We ran r²SCAN on a Ga atom (neighbours O at 1.83, 1.86 and 1.90 Å; H at 1.58 Å; nearest metal Ga at 3.10 Å; 1.58 Å from the defect) at an O vacancy holding two H (charge +2; as one H on metal and a hydroxyl; the missing O was bonded to 2 Ga and 2 Zn; nearest metals Ga at 1.7 Å, Ga at 2.3 Å, Zn at 2.4 Å, Zn at 2.5 Å and Ga at 3.5 Å) in amorphous gallium zinc oxide with an atomic Ga:Zn ratio of 2:1 (remark: not checked against measurements; a learned potential made the glass; without the cell's charged background, about 0.2 eV higher per unit of positive charge; with the core hole its sign may differ) and found that its initial-state Ga 1s binding energy relative to the average for gallium in the defect-free film is 0.37 eV and its initial-state Ga 1s core-level shift (CLS) from the same atom's binding energy in the pristine structure is 0.26 eV.
We ran r²SCAN on a Ga atom (bonded to 4 O; 3.26 Å from the defect) at an O vacancy (charge +2; the missing O was bonded to 3 Ga; nearest metals Ga at 2.2 Å, Ga at 2.3 Å, Ga at 2.4 Å, Ga at 2.9 Å and Ga at 3.3 Å) in amorphous gallium zinc oxide with an atomic Ga:Zn ratio of 5:1 (remark: not checked against measurements; a learned potential made the glass; without the cell's charged background, about 0.2 eV higher per unit of positive charge; with the core hole its sign may differ) and found that its initial-state Ga 1s binding energy relative to the average for gallium in the defect-free film is 0.07 eV and its initial-state Ga 1s core-level shift (CLS) from the same atom's binding energy in the pristine structure is 0.02 eV.
We ran r²SCAN on a Ga atom (bonded to 4 O; to 5 O without the defect; 3.81 Å from the defect) at an O vacancy (charge +2; the missing O was bonded to 3 Ga; nearest metals Ga at 1.9 Å, Ga at 2.2 Å, Ga at 2.8 Å, Ga at 3.0 Å and Ga at 3.3 Å) in amorphous In-Ga oxide (In:Ga = 1:5) (remark: not checked against measurements; a learned potential made the glass; includes a lasting rearrangement of the glass; without the cell's charged background, about 0.2 eV higher per unit of positive charge; with the core hole its sign may differ) and found that its initial-state Ga 1s binding energy relative to the average for gallium in the defect-free film is 0.23 eV and its initial-state Ga 1s core-level shift (CLS) from the same atom's binding energy in the pristine structure is 0.07 eV.
We ran r²SCAN on a Ga atom (bonded to 4 O; 3.08 Å from the defect) at interstitial H (charge +1; as a hydroxyl; nearest metals Ga at 2.4 Å, In at 2.6 Å, In at 2.7 Å, In at 3.0 Å and Ga at 3.1 Å) in amorphous indium gallium oxide with an atomic In:Ga ratio of 1:2 (remark: not checked against measurements; a learned potential made the glass; without the cell's charged background, about 0.2 eV higher per unit of positive charge; with the core hole its sign may differ) and found that its initial-state Ga 1s binding energy relative to the average for gallium in the defect-free film is 0.30 eV and its initial-state Ga 1s core-level shift (CLS) from the same atom's binding energy in the pristine structure is 0.10 eV.